Computed values

We ran revPBE0 on tetragonal cesium magnesium bromide (Cs2MgBr4) [#139] and found that its volume is 39.5 Å³ per atom.
When a neutral Cu interstitial in Ga2Al4N3P3 [P3m1] (48-atom cell, from the pure elements) is calculated with mBEEF (remark: doubtful: it includes the strain energy of another functional's geometry), the formation energy is 2.19 eV.
When orthorhombic scandium telluride (ScTe2) [#71] is calculated with PBEsol, the lowest optical phonon at the zone centre (negative if imaginary) is 69.69 cm⁻¹.
We ran r2SCAN on a neutral missing Pd atom (v(Pd)) in tetragonal Ta-Pd compound TaPd [#123] (32-atom cell) and found that its density of states within about 0.4 eV of the Fermi level is 0.713 states/eV per atom.
We ran r2SCAN on a (11-20)-oriented film of strontium nickel silicide (SrNiSi2) (about 10 Å thick (on the ordered crystal's own axes), with Ir for the outermost Ni) and found that its work function is 3.41 eV.
We ran SevenNet-0 (machine-learned potential) on the (100) surface of Cs2IrFCl5 [I4mm] (14.2 Å film) and found that its surface energy is 0.08 J/m².
When monoclinic Al2Ga2PSb3 [#8] is calculated with HSE06, the calculated band gap is 1.08 eV.
When Mg substituting for Cu in KCuH2 [I-42d] (1 in 8) is calculated with PBEsol (remark: doubtful: the moment doesn't fit the electron count, so bands are partly filled on this k-mesh), the net spin moment of the cell is 0.704 μB and the largest spin moment on one atom is 0.020 μB.
When neutral H in an interstitial position (H(i)) in cubic Zr-Au-Zn compound ZrAuZn2 [#216] (32-atom cell, from the pure elements) is calculated with r2SCAN, the formation energy is 0.79 eV.
We ran r2SCAN on monoclinic GeSiCSn [#8] and found that its density of states within about 0.4 eV of the Fermi level is 0.035 states/eV per atom.
When Mg3CdB8 [P6/mmm] is calculated with OFR2, the volume is 9.9 Å³ per atom.
When the (10-10) surface of Ti2NiAl3 [P63/mmc] (4.4 Å film) is calculated with r2SCAN+SOC (remark: doubtful: it includes the strain energy of another functional's geometry), the surface energy is 1.86 J/m².
When the (101) surface of Ti2Ag [I4/mmm] (14.1 Å film) is calculated with HSE06, the density of states within about 0.2 eV of the Fermi level is 0.529 states/eV per atom.
We ran rMGGAC on S incorporated on the Cl sublattice (S(Cl)) (site 2 of 2) in rhombohedral rubidium chloride (RbCl) [#160] (25% S) and found that its net spin moment of the cell is 1.001 μB.
When the (311) surface of Pd3Cu [Pm-3m] (11.5 Å film) is calculated with r2SCAN, the work function is 4.86 eV.
We ran r2SCAN+rVV10 on Al incorporated on the Zn sublattice (Al(Zn)) (site 2 of 2) in orthorhombic cesium zinc sulfide (Cs2Zn3S4) [#72] (1 in 12) and found that its substitution energy is 1.21 eV.
When Mg2GaAl2InO8 [Cm] is calculated with WC (remark: doubtful: it includes the strain energy of another functional's geometry), the energy of mixing from Mg2GaAl3O8 and Mg2GaIn3O8 in the R3m structure is 41.10 meV/atom.
When Be substituting for Al (next to 2 As and 2 P) in InAl3P2As2 [P-4m2] (1 in 12) is calculated with HSE06, the calculated gap between filled and empty levels is 0.000 eV.
When LiAl3Cu12 [Im-3m] is calculated with AM05, the calculated band gap is 0.00 eV.
We ran r2SCAN on Be substituting for B (site 1 of 4) in B3Si [Imma] (1 in 48) and found that its lattice constant a is 8.322 Å, its lattice constant b is 12.59 Å, its lattice constant c is 6.247 Å, its mean distance from the doped site to its 6 nearest neighbours is 1.948 Å and its change in volume per atom is 0.425 %.
We ran PBEsol on a (010) slab of monoclinic Pt-Ni compound PtNi3 [#12] (6.5 Å film) and found that its net magnetic moment is 0.64 μB per atom.
When a neutral Cu-on-Pd antisite defect (Cu(Pd)) (site 1 of 2) in tetragonal Rh-Pd-Cu compound RhPd4Cu5 [#123] (40-atom cell, from the pure elements) is calculated with vdW-DF2 (remark: doubtful: it includes the strain energy of another functional's geometry), the formation energy is -0.39 eV.
When a (11-20) slab of trigonal Ga2PSb [#156] (8.1 Å film) is calculated with PBEsol, the ionization potential is 4.96 eV.
We ran LDA on a neutral Hf interstitial in BaHfS3 [Cmcm] (30-atom cell, from the pure elements) (remark: doubtful: it includes the strain energy of another functional's geometry) and found that its formation energy is -1.02 eV.
We ran HSE06 on a 2D sheet of Au2BrI and found that its calculated widest gap near the Fermi level is 2.926 eV and its calculated gap between filled and empty levels is 2.926 eV.
We ran WC on a (100) slab of tetragonal Sc-Hf-Cu compound ScHfCu [#129] (7.8 Å film) and found that its density of states within about 0.2 eV of the Fermi level is 1.380 states/eV per atom.
When a neutral Al vacancy in Sr3AlO4H [I4/mcm] (36-atom cell) is calculated with HSE06, the calculated widest gap near the Fermi level is 3.668 eV, the calculated gap between filled and empty levels is 1.561 eV, the net spin moment of the cell is 3 μB and the largest spin moment on one atom is 0.612 μB.
When D022 Ni3Mo is calculated with PBEsol, the formation energy is -0.10 eV per atom.
We ran OFR2 on triclinic AlIn2NP2 [#1] and found that its calculated gap between filled and empty levels is 0.000 eV.
When monoclinic PbCGe2Si6 [#8] is calculated with HSE06 (remark: doubtful: it includes the strain energy of another functional's geometry), the formation energy is 0.29 eV per atom.
When a neutral S-on-W antisite defect (S(W)) in trigonal tantalum tungsten molybdenum sulfide (Ta2WMoS8) [#156] (48-atom cell) is calculated with rVV10, the density of states within about 0.4 eV of the Fermi level is 0.434 states/eV per atom.
When a (110) slab of tetragonal Hf-Zn-In compound Hf2ZnIn [#123] (6.4 Å film) is calculated with r2SCAN, the work function is 3.89 eV.